With optB88-vdW//rev-vdW-DF2, we obtain for the surface reaction CH3CH2CH2CH2(a) → CH3CH2CH2CH(a) + H(a) on the Si termination of hexagonal MoSi2(10-11) (remark: not checked against measurements) a ΔE_rxn (species adsorbed separately) of -0.03 eV. With harmonic transition-state theory on r2SCAN+rVV10//rev-vdW-DF2, we obtain for the reaction CN* → C* + N* on Al/Ni-terminated NiAl(110) precovered with 10.7 O per nm² (slab area 0.94 × 10⁻¹⁴ cm² per cell) (remark: the same calculation in rev-vdW-DF2 missed its lab check on clean surfaces' barriers; the surface itself rearranges) a log10 kf(200 °C) in s⁻¹ of -9.8, a log10 kf(300 °C) in s⁻¹ of -5.9, a log10 kf(400 °C) in s⁻¹ of -3.2 and a log10 of the reverse reaction rate per site in s⁻¹ at unit coverages and 300 °C of -5.1. Calculations on Pt on Si's site in alpha-quartz SiO2 in P3221 (charge +1, spin 1/2, about C2 symmetry, nucleus: Pt with 4 O at 1.83 to 1.89 Å, part of the defect and with the most spin) with PBEsol on HSE06 geometries (remark: transition-metal guests' couplings missed their lab check; the ground state is unsure; the orbital term is left out, and may be large) yield an axial hyperfine parameter b for platinum-195 (defined by A∥ = a + 2b) of -79.5 MHz. With scalar-relativistic PBE0, we obtain for a free pair of neutral bromine and cesium atoms (energies in the center-of-mass system, classical scattering by the repulsive branch of the lowest state identified) (remark: not checked against measurements) a momentum-transfer cross section at 100 eV of 5.72 Å², a momentum-transfer cross section at 300 eV of 3.44 Å², a momentum-transfer cross section at 1000 eV of 1.84 Å² and a momentum-transfer cross section at 3000 eV of 0.958 Å². With transition-state theory on optB88-vdW//r2SCAN+rVV10, we obtain for the reaction Hf(NEtMe)4 → C12H31HfN4* + H* (by C-H scission; Hf(NEtMe)4 = tetrakis(ethylmethylamido)hafnium) at a full inhibitor layer of 3-hexyne (bound by hexyne → C6H9* + ½ H2; 3.2 per nm²), less one molecule per cell, on bare Ru(0001) (1.57 nm² cell, gas at 10 Pa) (remark: not checked against measurements; a product has no bond to the surface, and might desorb; an unconfirmed saddle; with estimated vibrations) a log10 of the reverse rate constant in s⁻¹ at 250 °C of 9.2. Calculations on an individual Ni atom on the (100) surface of W with RPBE (remark: the same calculation in r2SCAN+rVV10 missed its lab check on barriers) yield an activation energy for adatom hopping along the easiest direction of 0.865 eV and an adatom–substrate atom exchange barrier of 1.419 eV. Calculations on the reaction O-H* + Mo(NtBu)2(NMe2)2 → O-Mo(NtBu)2(NMe2)* + HNMe2 (Mo(NtBu)2(NMe2)2 = bis(tert-butylimido)bis(dimethylamido)molybdenum) on a-Al2O3 (7.2 OH/nm²) (2.22 nm² of surface per supercell) with HSE06-D3(BJ)//r2SCAN+rVV10 (remark: not checked against measurements; one patch of a glass that a learned potential made; the path is probably at a poor site; the slab has a lower form) yield a reaction energy before product desorption, relative to the separated reactants of -1.40 eV, a reaction energy from the separated reactants to the separated products of -0.33 eV and a desorption energy of the gaseous by-product of 1.07 eV. With DFT-PBEsol, we obtain for an isolated Cu adatom on Cu(100) with 0.25 ML N (remark: not checked against measurements; the added element's arrangement is assumed) an activation energy for adatom hopping along the easiest direction of 0.796 eV. Calculations on the gas-phase reaction SiCl3(NH2) → SiCl3 + NH2 with a collision-limit estimate on PBE0-D3(BJ) (remark: not checked against measurements) yield an upper limit of log10 k∞ (k∞ in s⁻¹) at 200 °C of -30.3, an upper limit of log10 k∞ (k∞ in s⁻¹) at 300 °C of -21.9 and an upper limit of log10 k∞ (k∞ in s⁻¹) at 400 °C of -16.0. With PBEsol on r2SCAN+rVV10 geometries, we obtain for r-TiO2 (rutile phase) ((100) film strained 50% of the way to the lattice of IrO2, space group Pnn2, the ideal rutile cell's axes) (remark: this method missed its lab check; functionals give different space groups) an ion-clamped dielectric constant in the a direction of 7.54, a high-frequency relative permittivity ε∞ in the b direction of 7.51 and a high-frequency dielectric constant along c of 8.32. Calculations on an In atom (bonded to 6 O at 2.14 to 2.28 Å) in a-InGaZnO (In:Ga:Zn = 2:1:1) (undefected host, quenched structure no. 2) with DFT-r2SCAN (remark: such values missed their lab check, which had only other elements; a learned potential made the glass) yield a ¹¹⁵In NMR quadrupolar coupling parameter C_Q of 125 MHz and a quadrupole asymmetry parameter η of 0.88. Calculations on a H interstitial paired with a N interstitial in m-HfO2 (charge -1, spin 1/2, about C1 symmetry, nucleus: Hf with 7 O at 2.05 to 2.33 Å and 1 N at 2.28 Å, 2.28 Å from the atom with the most spin) with PBEsol on HSE06 geometries (remark: this charge is never the stable one) yield a spin-up minus spin-down electron count in the atom's Voronoi cell of 0.013 electrons. With DFT-r2SCAN, we obtain for a Zn atom (neighbours O at 1.94, 1.95 and 1.96 Å; H at 1.78 Å; nearest metal Zn at 3.12 Å; 1.78 Å from the defect) at an O vacancy holding two H (charge 0; as two H on metals; the missing O was bonded to 4 In; nearest metals In at 2.3 Å, In at 2.6 Å, In at 2.6 Å, In at 2.8 Å and Zn at 3.0 Å) in amorphous In-Zn oxide (In:Zn = 1:2) (remark: not checked against measurements; a learned potential made the glass; with the core hole its sign may differ) a Zn 1s XPS binding energy shift (initial-state approximation) referenced to the mean of all Zn sites in the defect-free film of 0.41 eV and a defect-induced initial-state shift in the Zn 1s binding energy of the same atom of -0.34 eV. With PBE0-D3(BJ)//ωB97X-D3(BJ), we obtain for H⁺ fragment ion production via e⁻ + FeH(CO)4 → Fe(CO)4 + H⁺ + 2e⁻ in the gas phase (remark: not checked against measurements; a ground state's spin is unsure) an Eth (thermochemical, 0 K) of 16.10 eV. Calculations on an O atom (in C5H13O2Si; bonded to C and Si) of reacted Si(nPr)(OMe)3 (split into C5H13O2Si (on Mo) and CH3O (on Mo)) on adsorbate-free Mo(110) (adsorbed at an areal density of 0.65/nm²) with r2SCAN ΔSCF on r2SCAN+rVV10 geometries (remark: its lab check passed, but had no case like this; other products may be lower) yield an O 1s core-level binding energy relative to EF (calibrated against one experimental peak) of 532.32 eV. With DFT-HSE06, we obtain for Be/O co-substituted wurtzite AlN (4.17% of cation sites Be, 4.17% of anion sites O) (fully relaxed, single Al46Be2N46O2 SQS) a longitudinal acoustic velocity along c (open circuit) of 11.16 km/s. Calculations on an In atom (bonded to 5 O and 1 H; to 6 O without the defect; 2.06 Å from the defect) at an O vacancy holding one H (charge +1; as H on metal; the missing O was bonded to 1 In and 2 Ga; nearest metals Ga at 1.8 Å, Ga at 2.2 Å, In at 2.3 Å, In at 3.2 Å and Ga at 3.2 Å) in amorphous indium-gallium oxide (3:1 In:Ga) with LAK on r2SCAN geometries (remark: such values missed their lab check, which had only other elements; a learned potential made the glass) yield a ¹¹⁵In NMR quadrupolar coupling parameter C_Q of 193 MHz. With r2SCAN on r2SCAN+rVV10 geometries, we obtain for the reaction Si-CH3 + H2O → Si-OH + CH4 of one molecule with one Si-CH3 bond in organosilicate glass (SiCOH) with one methyl group to each Si (modelled as Si22C22O33H66) (at one 1.83 Å bond picked for a low product, with the attacked Si bonded to 3 O and 1 C, and the leaving C to 3 H and 1 Si at angles of 108°, 111° and 113° to the bond) (remark: not checked against measurements; the glass is a bond-switching model) a ΔE(free molecule + empty glass → pre-reaction complex) of 0.05 eV. With ωB97X-D3(BJ), we obtain for gaseous CrOBr⁻ (quintet, anion of: bromooxochromium) a zero-point energy EZP of 0.076 eV. With transition-state theory with Eckart tunneling on PW6B95-D3(BJ)//ωB97X-D3(BJ), we obtain for the gas-phase abstraction SiH(N(CH3)2)3 + H → Si(N(CH3)2)3 + H2 (remark: part of the path wasn't followed, so the barrier may be higher) a log₁₀ of the rate coefficient in cm³ molecule⁻¹ s⁻¹ at 100 °C in the high-pressure limit of -10.3, a log₁₀ of the rate coefficient in cm³ molecule⁻¹ s⁻¹ at 200 °C in the high-pressure limit of -10.1, a log₁₀ of the rate coefficient in cm³ molecule⁻¹ s⁻¹ at 300 °C in the high-pressure limit of -10.1 and a log₁₀ of the rate coefficient in cm³ molecule⁻¹ s⁻¹ at 400 °C in the high-pressure limit of -10.0. With B2GP-PLYP-D3(BJ)//ωB97X-D3(BJ), we obtain for the gas-phase ion-pair formation e⁻ + NiCpF → NiCp⁺ + F⁻ + e⁻ (remark: not checked against measurements) an Eth (thermochemical, 0 K) of 8.69 eV. Calculations on the aqueous-phase reaction of H3PO4 with the cyclic silicon nitride cluster Si(OH)2NH(SiH2NH)2 that breaks the Si–N bond of Si(OH)2-NH (3 added explicit waters, c(etchant) = 1 mol/L, along the associative path) with ωB97M-V/SMD//B3LYP-D4 (remark: this method missed its lab check) yield an electronic energy change on forming the reactant complex from the isolated reactants of -67.9 kJ mol⁻¹, an electronic energy of the Si–O bond-forming first transition state with respect to the separated reactants of -47.6 kJ mol⁻¹, an electronic energy of adduct IM1 with respect to the separated reactants of -77.4 kJ mol⁻¹, an Eel(INT2, adduct) − Eel(separated reactants) of -67.9 kJ mol⁻¹, a ΔE(TS2, H transfer) relative to separated reactants of -52.8 kJ mol⁻¹ and an electronic energy of adduct INT3 minus the sum of the electronic energies of the isolated reactants of -76.1 kJ mol⁻¹. With ωB97M-V//ωB97X-D3(BJ), we obtain for the Br⁻ + InBr2⁺ ion-pair channel of gas-phase InBr3 under electron impact (remark: not checked against measurements) an Eth (thermochemical, 0 K) of 7.67 eV. With HSE06-D3(BJ)//r2SCAN+rVV10, we obtain for the reaction H* + H* → H2(g) (recombinative desorption) at neighbouring atoms of two dimers in one row (Si-H and Si-H) on otherwise clean Si(001)-2×1, with one Sb atom in the nearest like top site that isn't bonded to the site (2.36 nm² cell) (remark: r2SCAN+rVV10 missed its lab check on barriers; a bare dimer is flat rather than buckled in some state) a barrier height of 2.25 eV and a reverse reaction barrier relative to the adsorbed product state of 0.13 eV.